Computed values

At the r²SCAN level, Sc and Ta on each other's sites in Sc4TaRh5 (space group P4/mmm) (charge: 0) shows a ΔE for site exchange of a nearby atom pair of -0.22 eV. According to r²SCAN+rVV10, Hf and Mo on each other's sites in HfMo2O8 (space group P-31c) (charge: 0) has a ΔE for site exchange of a nearby atom pair of 3.14 eV. At the r²SCAN level, B and Cr on each other's sites in AlB2-type CrB2 (space group P6/mmm) (charge: 0) shows a ΔE for site exchange of a nearby atom pair of 6.39 eV. At the r²SCAN level, the Co–Fe exchange defect in D03 CoFe3 (space group Fm-3m, No. 225) (charge: 0) shows a ΔE for site exchange of a nearby atom pair of -0.20 eV. At the r²SCAN level, C and P on each other's sites in V2CP MAX phase (space group P63/mmc) (charge: 0) shows a ΔE for site exchange of a nearby atom pair of 3.26 eV. According to r²SCAN, the Ag–Cu exchange defect in silver copper fluoride (AgCuF3) (space group P-1, No. 2) (charge: 0) has a ΔE for site exchange of a nearby atom pair of 1.20 eV. At the r²SCAN+U level, Mg and Ni on each other's sites in Mg6NiO8 (space group Fm-3m) (charge: 0) shows a ΔE for site exchange of a nearby atom pair of 2.58 eV. According to r²SCAN+rVV10, the Ga–In exchange defect in CuPt-ordered In0.5Ga0.5Sb (charge: 0) has a ΔE for site exchange of a nearby atom pair of -0.20 eV. According to r²SCAN, the Ga–Nb exchange defect in Nb-Ga compound Nb3Ga2 (space group P4/mbm, No. 127) (charge: 0) has a ΔE for site exchange of a nearby atom pair of 3.72 eV. According to r²SCAN+rVV10, the Na–Sb exchange defect in Na3SbSe3 (space group P2_13, No. 198) (charge: 0) has a ΔE for site exchange of a nearby atom pair of 0.42 eV. At the r²SCAN level, the C–S exchange defect in ordered Al2CSe0.5S0.5 (space group I-4, No. 82) (charge: 0) shows a ΔE for site exchange of a nearby atom pair of 1.73 eV. According to r²SCAN, the Cr–Pd exchange defect in silver palladium chromium sulfide (Ag2PdCr2S6) (space group C2/m, No. 12) (charge: 0) has a ΔE for site exchange of a nearby atom pair of 0.29 eV. According to r²SCAN, the Ag–Ga exchange defect in Ba-Ag-Ga-Al compound Ba2AgGa3Al4 (space group P-4m2, No. 115) (charge: 0) has a ΔE for site exchange of a nearby atom pair of -0.05 eV. At the r²SCAN+U level, the nickel–vanadium anti-site defect pair in Ni(VO)2(PO4)2·4H2O (space group I4/m, No. 87) (charge: 0) shows a ΔE for site exchange of a nearby atom pair of 0.68 eV. At the r²SCAN+rVV10 level, Cd and Te on each other's sites in Cd8Te7Se (space group F-43m) (charge: 0) (remark: ends as another defect, in which an exchanged atom lies far from the site that it was given) shows a ΔE for site exchange of a nearby atom pair of 4.07 eV. At the r²SCAN+rVV10 level, Ba and Sb on each other's sites in Ba3SbBO3 (space group P63/mmc) (charge: 0) shows a ΔE for site exchange of a nearby atom pair of 9.39 eV. At the r²SCAN+rVV10 level, the Ag–Te exchange defect in Ag4Ba4Si2Te9 (space group Pbam, No. 55) (charge: 0) shows a ΔE for site exchange of a nearby atom pair of 2.15 eV. According to r²SCAN, Bi and Rh on each other's sites in BiRhO3 (space group Pnma) (charge: 0) has a ΔE for site exchange of a nearby atom pair of 2.49 eV. At the r²SCAN level, the Sr–Zn exchange defect in Sr-Zn compound SrZn5 (space group P6/mmm, No. 191) (charge: 0) (remark: ends as another defect, in which an exchanged atom lies far from the site that it was given) shows a ΔE for site exchange of a nearby atom pair of 2.87 eV. At the r²SCAN level, the Na–Th exchange defect in Na2ThP2O8 (space group C2/c, No. 15) (charge: 0) shows a ΔE for site exchange of a nearby atom pair of 1.30 eV. At the r²SCAN level, the Ga–Pt exchange defect in Ca-Pt-Ga compound Ca3Pt2Ga2 (space group Pbcm, No. 57) (charge: 0) shows a ΔE for site exchange of a nearby atom pair of 0.77 eV. At the r²SCAN+U level, O and P on each other's sites in Cr2(PO4)(P2O7) (space group C2/c) (charge: 0) (remark: ends as another defect, in which an exchanged atom lies far from the site that it was given) shows a ΔE for site exchange of a nearby atom pair of 7.33 eV. At the r²SCAN level, the Ga–Y exchange defect in yttrium gallium oxide (Y3GaO6) (space group Cmc2_1, No. 36) (charge: 0) shows a ΔE for site exchange of a nearby atom pair of 2.52 eV. According to r²SCAN, the Fe–Ga exchange defect in Fe-Ga compound Fe3Ga4 (space group C2/m, No. 12) (charge: 0) has a ΔE for site exchange of a nearby atom pair of 1.03 eV.